Computed values

Crystal, Symmetry, Case, Method, Remark, Result
Ir2Ga, "Pnma, #62", -, r2SCAN meta-GGA, -, formation energy -0.21 eV/atom
HgZn3Se4, "Pmn2_1, #31", As_Se center, "the study of a defect (r²SCAN+rVV10, against HSE06's band edges, with one trapped carrier's self-interaction removed)", -, "defect's formation energy in mid-gap, under the growth that favours it 1.12 eV; defect's formation energy in mid-gap on its cheapest site, under the growth that favours it 1.07 eV"
Ti2SnO5, "Pmmn, #59", -, G0W0@r²SCAN (with r²SCAN's spin-orbit coupling added), -, calculated least direct gap by G0W0 with spin-orbit coupling 3.63 eV; calculated excess of the least direct gap over the band gap by G0W0 with spin-orbit coupling 0.45 eV
Na2CoGeO4, Pmn21, -, r²SCAN+U, -, bulk modulus 80 GPa
L12 scandium trialuminide, "Pm-3m, #221", (2 2 1) face, r²SCAN+rVV10, -, surface energy 1.67 J/m2
V3N2, "R-3c, #167", Be_i center, r2SCAN meta-GGA, -, binding energy of one added Be atom -2.64 eV; volume that one added Be atom takes up 6.5 Å³; change of the cell's net moment with one Be atom added 0.00 μB
M-LiTa3O8, -, -, a fit to the RPA's screening (on r²SCAN's bands), -, inverse range of the screening 1.39 Å⁻¹
Y9In3N2, "P-3m1, #164", -, r2SCAN meta-GGA, the magnetic order is undecided, largest atomic moment 0.08 μB; magnetisation 0.06 T; size of the spin polarisation at Fermi level 30 %
Ta3AlC, Cmcm, interstitial Si, r2SCAN meta-GGA, "with one C atom pushed out of its site, with the framework broken", binding energy of one added Si atom -3.83 eV
LiMn6Ge6, P6/mmm, -, r2SCAN meta-GGA, the magnetic order is undecided, largest atomic moment 2.53 μB; magnetisation 0.90 T; size of the spin polarisation at Fermi level 31 %; lead of parallel spins over the best other order 1 meV per magnetic atom
MnCo5Al6, "P4/mmm, #123", -, r2SCAN meta-GGA, -, root-mean-square Fermi velocity 4.63 10⁵ m/s; plasma frequency along a 4.28 eV; plasma frequency along b 4.28 eV; plasma frequency along c 2.51 eV
chalcopyrite BeGeP2, -, spin-restricted, r2SCAN meta-GGA, -, formation energy -0.34 eV/atom